First-principles data

According to RPBE, BiSn4In(010) (space group C2/m, monoclinic) (remark: perhaps lowered by a distortion) has a specific surface energy of 0.18 J m-2.
According to r2SCAN meta-GGA, La5Ni2Cu5 (space group Cmcm) has a shear modulus of elasticity of 13 GPa and a Young modulus of 36 GPa.
According to r2SCAN meta-GGA, Co3Si2(0001) (space group P-3m1, trigonal) has a H adsorption energy (r2SCAN) of -0.06 eV, an O adsorption energy (r2SCAN) of -0.08 eV and a difference in adsorption energies (H minus O) at the r²SCAN level of 0.02 eV.
According to r2SCAN meta-GGA, the (22-43) surface of Ti11B24As (space group R-3m) has a specific surface energy of 2.66 J m-2.
According to r2SCAN meta-GGA, Al24Ti7Sr (space group P4/mmm, tetragonal) has an average volume per atom of 16.4 Å^3/atom.
At the r2SCAN meta-GGA level, FeMg7Li8Rb8O16 (space group Cm, monoclinic) shows a shear modulus of elasticity of 28 GPa and a Young modulus of 73 GPa.
At the r2SCAN meta-GGA level, delta-tungstia(010) shows a specific surface energy of 0.65 J m-2.
According to r2SCAN+rVV10, Y4O (space group C2/c, monoclinic) has a formation energy per atom of -1.20 eV atom⁻¹.
At the r2SCAN meta-GGA level, TmLiSiO4 (space group Pnma, orthorhombic) shows a hole polaron migration barrier of 0.35 eV.
According to r2SCAN meta-GGA, Ag2HgSnSeS3 (space group Cm) has a formation energy per atom of -0.30 eV atom⁻¹.
At the r2SCAN meta-GGA level, LiTb2Pd5 (space group I4/mmm) shows an average volume per atom of 17.1 Å^3/atom.
According to r2SCAN meta-GGA, interstitial B in Sc5Si3 (space group P63/mcm) has a binding energy for single-B insertion of -0.14 eV, a partial atomic volume of a single added B atom of 6.7 Å^3 and a net cell magnetic moment change ΔM for one added B atom of 0.00 μ_B.
According to r2SCAN meta-GGA, the (001) surface of TiTaMo (space group C2/m) has a specific surface energy of 2.63 J m-2.
At the r2SCAN+rVV10 level, Re2Mo2ZnS8 (space group Imm2, orthorhombic) shows an average volume per atom of 17.2 Å^3/atom.
At the r2SCAN meta-GGA level, FeY3Ge3(20-1) (space group C2/m, monoclinic) shows a H adsorption energy (r2SCAN) of -0.52 eV, a N adsorption energy (r2SCAN) of -0.70 eV and a difference in adsorption energies (H minus N) at the r²SCAN level of 0.18 eV.
According to r2SCAN meta-GGA, FeCo5 (space group Cmmm) has a crystal density of 8.73 g/cm3, an energy above the convex hull of competing phases of 10 meV per atom, a cohesive energy per atom of 4.78 eV atom⁻¹ and a N(E_F) of 0.79 per eV per atom.
According to r2SCANh, Bi8Y7PbSr16O48 (space group P-1, triclinic) has a formation energy per atom of -2.56 eV atom⁻¹.
At the r2SCANh level, RhBa12Na15As16 (space group Cm, monoclinic) shows an average volume per atom of 27.8 Å^3/atom.
According to HISS, ZnCd3Se4 (space group I-42m, tetragonal) has a computed bandgap energy E_g from HISS of 2.08 eV and a computed HISS minimum direct gap minus fundamental gap of 0.00 eV.
At the r2SCAN+rVV10 level, MnGe2Se4 (space group Cm, monoclinic) shows a bulk modulus K of 36 GPa.
At the the study of doping limits (r2SCAN+rVV10, against HSE06's band edges) level, Be4CdTe5 (space group I-4m2, tetragonal) shows an n-type doping limit below the conduction band minimum of 1.002 eV and a p-type Fermi level limit above E_v of -0.83 eV.
At the r2SCAN meta-GGA level, MgTa2N3 (space group P63/mcm) shows a crystal density of 11.60 g/cm3, an energy above the convex hull of competing phases of -64 meV per atom and a cohesive energy per atom of 6.74 eV atom⁻¹.
According to r2SCAN+U, vanadium disulfate (space group P1, triclinic) has a formation energy per atom of -1.67 eV atom⁻¹.
At the r2SCAN meta-GGA level, Er5NiPb3 (space group P63/mcm) (remark: 4f moments left out) shows a net spin moment of 0.00 μB/atom.